First-principles data

amorphous TeO2, point defect O_i, mean over sites by HSE06 hybrid DFT (remark: this method failed its lab check; a learned potential made the glass; only 2 of 6 sites gave a value) -> U_eff = E(q+1) + E(q−1) − 2E(q) at q = 0 1.45 eV
amorphous In2O3, interstitial Cu, mean over sites by HSE06 hybrid DFT (remark: this method failed its lab check; a learned potential made the glass) -> U_eff = E(q+1) + E(q−1) − 2E(q) at q = +2 1.54 eV